formula & symmetry & system & functional & remark & result \\
\hline
reaction HMe-amd* → Me-amd* + H* on Si-terminated MnP-type RhSi(011) (axes b < a < c) & - & HMe-amd: N,N'-dimethylacetamidine, Me-amd: N,N'-dimethylacetamidinate & RPBE//rev-vdW-DF2 & not checked against measurements & energy of reaction with all species adsorbed separately -0.09 eV \\
an interstitial N2 molecule in amorphous In-Ga-Zn oxide (In:Ga:Zn = 5:1:6) & - & at a site beside a void where it rests at charge 0 as an N2 molecule, with N bonded to no metal, and N bonded to Zn at 2.32 Å, Fermi level at the conduction band minimum, against N2 gas & HISS & a learned potential made the glass; not checked against measurements; without dispersion; one site in one model & E^f (q = 0) 1.44 eV \\
OH-terminated amorphous SiO₂ (4.1 OH nm⁻²) & - & reaction [CH3O3S]* + Hf(NMe2)4 → NMe2* + [CH3O3S]Hf(NMe2)3 (Hf(NMe2)4 = tetrakis(dimethylamido)hafnium) at a full inhibitor layer of methanesulfonic acid (bound by MeSO3H + OH* → CH3SO3* + H2O; 3.4 per nm²), 1.45 nm² cell, gas at 10 Pa & transition-state theory on optB88-vdW//r2SCAN+rVV10 & not checked against measurements; an unconfirmed saddle; one patch of a glass that a learned potential made; the slab has a lower form; with estimated vibrations & Arrhenius activation energy Ea with the adsorbed state as initial state, T = 250 °C 0.81 eV; log10 of the forward rate constant from the adsorbed state (s⁻¹) at 250 °C 5.3; log10 of the reverse rate constant in s⁻¹ at 250 °C -1.3; log10 of the reaction probability at 250 °C -7.2 \\
wurtzite gallium nitride & - & substitutional Si impurity at the N site (Si_N), charge -1, C3v symmetry, local vibrational mode: the 2nd highest of 2, in a phonon gap & PBEsol at r2SCAN's lattice & its lab check passed, but had no case like this & ω_harm 500 cm-1 \\
eta-TiNi3 & P63/mmc & r2SCAN structure & r2SCAN + Boltzmann transport with a constant mean free path & this method missed its lab check; a component's sign depends on the scattering that is assumed; the bands' parts of the mean Hall coefficient nearly cancel, so unequal scattering could change even its sign & 295 K ordinary Hall coeff. (low field, B along a, − for electrons, + for holes) -6.67 ×10⁻¹⁰ m³/C; low-field ordinary RH (295 K, H ∥ c) 26.5 ×10⁻¹⁰ m³/C; ordinary ⟨RH⟩ (295 K, B → 0, orientation average) 4.38 ×10⁻¹⁰ m³/C \\
diamond cubic Si & Fd-3m & interstitial N next to interstitial O, charge 0, spin 1/2, about Cs symmetry, nucleus: N with 3 Si at 1.72 to 1.75 Å, part of the defect, 1.72 Å from the atom with the most spin & PBEsol on HSE06 geometries & this charge is never the stable one & a_iso(¹⁴N) 4.57 MHz; ¹⁴N anisotropic hyperfine constant b (A∥ = a + 2b) 0.58 MHz; ¹⁴N nuclear quadrupole coupling constant -1.94 MHz; spin-up minus spin-down electron count in the atom's Voronoi cell 0.014 electrons \\
adsorbed CH₃ on the Al/Ni-terminated (110) surface of NiAl & - & 0.94 nm² cell & optB88-vdW//rev-vdW-DF2 & not checked against measurements & average E_ads at 1.1 adsorbates/nm², negative for exothermic adsorption -1.59 eV; average E_ads at 7.5 adsorbates/nm², negative for exothermic adsorption -1.70 eV; average E_ads at 8.5 adsorbates/nm², negative for exothermic adsorption -1.73 eV; average E_ads at 9.6 adsorbates/nm², negative for exothermic adsorption -1.63 eV; average E_ads at 10.7 adsorbates/nm², negative for exothermic adsorption -1.49 eV \\
gas-phase reaction ZnH(vinyl) → ZnH + vinyl & - & - & PBE0-D3(BJ) & not checked against measurements & BDE at 298 K 324.4 kJ mol⁻¹; ΔS_rxn at 298 K and 1 bar 152 J/(mol K) \\
a-InGaZnO₄ (cooling rate 270 K/ps) & - & O atom (bonded to 1 In, 1 Ga and 2 Zn; 3.10 Å from the defect) at interstitial H (charge -1; as H on metal; nearest metals Zn at 1.7 Å, In at 2.0 Å, Zn at 2.1 Å, Ga at 2.7 Å and Ga at 3.4 Å) & LAK on r2SCAN geometries & such values missed their lab check; a learned potential made the glass; usually not the lowest form at this charge & C_Q(¹⁷O) -2.15 MHz \\
an O vacancy near the interface of SiO2 on 4H-SiC(11-20) & - & 3.0 Å into the amorphous SiO2 from interface 2, at a site bonded to 2 Si & HISS & one site in one model; the same calculation in HSE06 missed its lab check & effective correlation energy U_eff at charge state +1 -1.26 eV \\
a-In-Zn-O (cation ratio In:Zn = 1:3) & - & O atom (bonded to 1 In and 3 Zn; 3.19 Å from the defect) at an O vacancy holding one H (charge +1; as H on metal; the missing O was bonded to 2 In and 2 Zn; nearest metals In at 2.1 Å, Zn at 2.2 Å, In at 2.5 Å, Zn at 2.7 Å and Zn at 2.7 Å) & r²SCAN & such values missed their lab check; a learned potential made the glass & C_Q(¹⁷O) -1.04 MHz; quadrupole asymmetry parameter η 0.42 \\
aqueous cleavage of the Si-O bond of Si(CH3)-O at a corner of the cage Si4O6, whose other corners bear H (a cluster model of a low-k organosilicate) by F⁻ & - & 3 further explicit waters, etchant at 1 mol/L, associative path & LC-ωPBE-D3(BJ)/SMD//B3LYP-D4 & this method missed its lab check & ΔG of the reactant complex vs. separated reactants (25 °C) 42.2 kJ mol⁻¹; ΔG‡(TS1) vs. separated reactants (Si–F formation, 25 °C) 48.5 kJ mol⁻¹; ΔG of the adduct intermediate with respect to the separate reactants at 25 °C 31.6 kJ mol⁻¹; Gibbs energy at 25 °C of the second transition state, where the silicon–oxygen bond breaks, referenced to infinitely separated reactants 45.2 kJ mol⁻¹; Gibbs free energy change from the separated reactants to the product complex at 25 °C -17.4 kJ mol⁻¹ \\